PET-OMat-S (machine-learned potential) run on tetragonal Sc3RuAg2 in P4/mmm, +1% uniaxial strain along [001] finished: energy relative to the unstrained cell = 0.437 meV/atom, uniaxial stress, positive in tension = 0.714 GPa
r2SCAN meta-GGA run on hexagonal RbBrF2 in P6_3/mmc, +2.25% shear strain between [0001] and [1-100] finished: energy relative to the unstrained cell = -0.064 meV/atom, shear stress = -0.029 GPa
rVV10 run on monoclinic LiYCl4 in C2/m, -1% uniaxial strain along [010] finished: energy relative to the unstrained cell = 0.380 meV/atom, uniaxial stress, positive in tension = -0.493 GPa
r2SCAN+D3(BJ) run on trigonal Se, -2% biaxial strain in the (10-10) plane finished: energy relative to the unstrained cell = 3.151 meV/atom, mean in-plane stress, positive in tension = -0.906 GPa
r2SCAN+D3(BJ)+SOC run on tetragonal Bi2OS2 in P4/nmm, +2.25% shear strain between [001] and [100] finished: energy relative to the unstrained cell = 0.310 meV/atom, shear stress = 0.262 GPa
r2SCAN+D3(BJ)-ATM run on CdSnZn2Te4 in I-4, -1.5% uniaxial strain along [001] finished: energy relative to the unstrained cell = 0.349 meV/atom, uniaxial stress, positive in tension = -0.217 GPa
SevenNet-l3i5+D3(BJ) (machine-learned potential) run on chalcopyrite MgSiAs2, +3.6% shear strain between [001] and [100] finished: energy relative to the unstrained cell = 2.765 meV/atom, shear stress = 1.059 GPa
BEEF-vdW run on MgZn3S2Se2 in R3m, -1% uniaxial strain along [0001] finished: energy relative to the unstrained cell = 0.711 meV/atom, uniaxial stress, positive in tension = -0.922 GPa